First-principles data

formula, space group, theory, states at the Fermi level [per eV per atom]
Hf4Ir3Pd, "Pm, monoclinic", r2SCAN, 0.73